formula  symmetry  system  theory  remark  result
orthorhombic HfO$_2$  Pca2$_1$, #29  scandium–tantalum complex (Sc$_{\mathrm{Hf}}$–Ta$_{\mathrm{Hf}}$), charge +1, spin 1/2, about C1 symmetry, nucleus: O with 3 Hf at 2.01 to 2.23 Å, 2.57 Å from the atom with the most spin  r2SCAN on HSE06 geometries  the electron may be partly the host's own; in a test radical the isotropic part was over 25% off the all-electron value  isotropic ¹⁷O HFCC -18.3 MHz; ¹⁷O dipolar hyperfine coupling T (A∥ = a$_{iso}$ + 2T) -17.9 MHz
corundum (Al$_2$O$_3$)  -  gallium–gallium complex (Ga$_{\mathrm{Al}}$–Ga$_{\mathrm{Al}}$), charge -1, spin 1/2, about C1 symmetry, nucleus: O with 2 Al at 1.79 to 1.86 Å and 2 Ga at 1.99 to 2.00 Å, 2.0 Å from the atom with the most spin  HSE  this charge is never the stable one  isotropic ¹⁷O HFCC -186 MHz; ¹⁷O dipolar hyperfine coupling T (A∥ = a$_{iso}$ + 2T) -15.9 MHz; site spin magnetisation (Voronoi-cell integration) 0.108 electrons; s-projected spin magnetization within the atom's PAW sphere 0.020 electrons; p-orbital spin population in the atom's PAW sphere 0.073 electrons
cubic Y2O3  Ia-3  F on O's site next to F on O's site, charge -1, spin 1/2, about C1 symmetry, nucleus: O with 4 Y at 2.22 to 2.28 Å, 3.97 Å from the atom with the most spin  PBEsol on HSE06 geometries  -  isotropic ¹⁷O HFCC -10.5 MHz; ¹⁷O dipolar hyperfine coupling T (A∥ = a$_{iso}$ + 2T) -2.91 MHz; site spin magnetisation (Voronoi-cell integration) 0.058 electrons
monoclinic ZrO$_2$  -  silver dopant on a zirconium site (Ag$_{\mathrm{Zr}}$), charge 0, spin 1/2, about C1 symmetry, nucleus: O with 3 Zr at 2.08 to 2.18 Å and 1 O at 2.36 Å, 2.36 Å from the atom with the most spin  HSE  a lower, rearranged state exists  isotropic ¹⁷O HFCC -35.8 MHz; ¹⁷O dipolar hyperfine coupling T (A∥ = a$_{iso}$ + 2T) -29.6 MHz; ¹⁷O NQCC -2.36 MHz; η 0.38; site spin magnetisation (Voronoi-cell integration) 0.176 electrons; s-projected spin magnetization within the atom's PAW sphere 0.006 electrons